First-principles data

| formula | case | functional | remark | result |
|---|---|---|---|---|
| thermal ALD of molybdenum on Mo(110) with Mo(CO)6 as the precursor, followed by O3 and then H2 | doses: 10 Pa for 2 s then 100 Pa for 10 s then 100 Pa for 10 s, with 5 s purges | a mean-field microkinetic model on RPBE//rev-vdW-DF2 (worse than guessing on published processes) | this model missed its lab check; the model has no sink for the precursor's carbon, so any that stays limits growth; saturation is unsure, as dense layers rebuild the surface; unlimited, CVD-like growth from an endless supply of gas, with solid Mo4O11 favoured | net Mo growth per cycle (100 °C) 480 atoms/nm² |
| gas-phase reaction GeH4 + H2S → GeH3(SH) + H2 | - | r²SCAN-D4//PBE0-D3(BJ) | not checked against measurements | reaction enthalpy at 298 K -26.7 kJ/mol |
| H_i in a-In-Ga-Zn-O (In:Ga:Zn = 5:1:6) | model 5 (162 atoms/cell) | HISS + transition-state theory with r²SCAN prefactors | a learned potential made the glass; the activation energy is too high, to judge by measurements | log10 of the defect's diffusivity in cm²/s (charge +1, at 100 °C) -15.6; log10 of the defect's diffusivity in cm²/s (charge +1, at 200 °C) -12.7; log10 of the defect's diffusivity in cm²/s (charge +1, at 300 °C) -10.8; log10 of the defect's diffusivity in cm²/s (charge +1, at 400 °C) -9.4 |
| the gas-phase reaction TiF3 → TiF2 + F | - | ωB97M(2)//PBE0-D3(BJ) | - | bond dissociation enthalpy at 298 K 616.6 kJ/mol |
| 8-formula-unit brookite TiO2 cell containing 1 Ca in place of Ti and 1 vacant O site | stress-free, lowest-energy arrangement identified | r²SCAN+rVV10 | this method missed its lab check; the brookite cell is partly reconstructed; these methods wrongly put other TiO2 phases below rutile; the brookite cell's phonons weren't tested | energy relative to the rutile phase -28.0 meV per formula unit |
| Hf0.5Zr0.5O2 with the monoclinic P21/c structure, Ga acceptors on 6.25% of the cation sublattice, O-site vacancies (1.56%) providing charge compensation | zero external stress, random alloy modelled by one Hf15Zr15Ga2O63 SQS | r²SCAN+rVV10 | - | monoclinic angle 99.2 degrees; volume per cation site 34.51 Å³ |
| bare W(110) | reaction HfCp2Cl2 → Hf(C5H5)2Cl* + Cl* (HfCp2Cl2 = dichlorobis(cyclopentadienyl)hafnium) at a full inhibitor layer of acetylacetone (enol) (bound by Hacac → C5H7O2* + ½ H2; 2.7 per nm²), 1.48 nm² cell, gas at 10 Pa | transition-state theory on rev-vdW-DF2//r²SCAN+rVV10 | not checked against measurements; a product has no bond to the surface, and might desorb; other bonds change too; the inhibitors move aside, over an unknown barrier; the product can fall back, so it assumes a further step that takes 1 s; with estimated vibrations | log10 of the net rate per site in s⁻¹, ignoring competing reactions (150 °C) -16.3; log10 of the net rate per site in s⁻¹, ignoring competing reactions (250 °C) -16.0; log10 of the net rate per site in s⁻¹, ignoring competing reactions (350 °C) -15.8 |
| amorphous Al2O3 with 7.2 F per nm² | reaction F* + aniline → NHPh* + HF, 1.11 nm² cell | r²SCAN+rVV10 | this method missed its lab check on barriers; includes a rearrangement of the surface; one patch of a glass that a learned potential made; the slab has a lower form | activation barrier (from the adsorbed state) 2.27 eV |
| pristine (-111) facet of m-ZrO2 | surface Zr atom (bonded to 5 O, and to 2 F of the adsorbate; 0.8 Å below the adsorbate-free surface's top heavy atom) beside reacted ClF3 (split into ClF (on O and Zr) and 2 × F (on Zr)), surface coverage 0.75 nm⁻² | PBEsol ΔSCF on r²SCAN+rVV10 geometries | its lab check passed, but had no case like this; its calibration, in a metal, may not carry over; other products may be lower; less sure for a transition metal in a compound | core-level Zr 3d5/2 binding energy (from the vacuum level of the adsorbate-free surface, calibrated to one measured line) 186.62 eV |
| breakdown of Rh(CH2CHCH2)(CO)2 already adsorbed on rhodium (211) into Rh(CO)2* and CH2CHCH2* | - | RPBE//rev-vdW-DF2 | an earlier saddle may be higher; the top lies below the separated reactants or products | activation barrier from the adsorbed reactant -0.15 eV; energy of the transition state relative to the gas-phase reactant -2.45 eV |
| diffusion of the interstitial H along the coincidence interface of Al3Sc(111) with Ti-terminated TiN(111) | periodic interface cell with 1:4 surface cells, 0° between the lattices, TiN strain -3.4% × -3.4% | r²SCAN | this method missed its lab check; an idealized interface | segregation energy from the same defect in bulk Al3Sc (negative if bound) -1.42 eV |
| amorphous indium zinc oxide (1:5 In:Zn) with one O replaced by N | at the oxygen site with four zinc nearest neighbours at 1.94, 1.94, 2.03 and 2.14 Å prior to defect formation | HISS | a learned potential made the glass; not checked against measurements, and a related check on crystals missed; one site in one model | reaction energy of filling the O vacancy (negative if favourable) (from ½N2, charge 0 when empty and -1 when filled, Fermi level at the conduction band minimum) 0.79 eV; reaction energy of filling the O vacancy (negative if favourable) (from ½N2, charge +2 when empty and -1 when filled, Fermi level at the conduction band minimum) 1.18 eV |
| imidazole adsorbed on Si(100)-(2×1), with one OH and one H on each dimer, and every OH on the same side of the row | coverage 0.85 per nm², intact | ωB97M-V//r²SCAN+rVV10 | not checked against measurements | adsorption energy (negative if bound) -0.78 eV |
| amorphous SiO2 with a methylated surface, used as a model of SiOCH, having 2.8 Si-CH3 and 1.4 OH per square nanometer | reaction O-H* + Ru(EtCp)2 → O-Ru(EtCp)* + EtCpH (Ru(EtCp)2 = bis(ethylcyclopentadienyl)ruthenium) at a full inhibitor layer of methanesulfonic acid (bound by MeSO3H + OH* → CH3SO3* + H2O; 0.7 per nm²), surface cell area 1.45 nm², p = 10 Pa | transition-state theory on HSE06-D3(BJ)//r²SCAN+rVV10 | not checked against measurements; one patch of a glass that a learned potential made; the slab may have a lower form; with estimated vibrations | log10 of the net rate per site in s⁻¹, ignoring competing reactions (150 °C) -23.6; log10 of the net rate per site in s⁻¹, ignoring competing reactions (250 °C) -18.8; log10 of the net rate per site in s⁻¹, ignoring competing reactions (350 °C) -15.9 |
| monoclinic HfO2 | Hg(Hf), spin magnetic moments of 1 and 0 μB in charge states -3 and -4, respectively, metastable in charge state -4 | HISS | one charge is never the lowest (negative U); one vibration describes it poorly; the host also self-traps holes; such barriers missed their lab check, and real ones can be far lower | Marcus capture barrier (hole capture at charge -4) 2.01 eV |
| gaseous CoF(CO)3 | name: tricarbonylfluorocobalt | B2GP-PLYP-D3(BJ)//ωB97X-D3(BJ) | not checked against measurements; a ground state's spin is unsure; spin-contaminated | vertical ionization energy 9.12 eV; adiabatic ionization energy 8.48 eV; adiabatic electron affinity 1.38 eV |